First-principles data

At the HSE06 level, the (100) face of Bi2O12PdSe4 (space group No. 14) (outermost layer O, subsurface BiO, from the bulk band edges) shows a VBM depth below vacuum of 7.61 eV.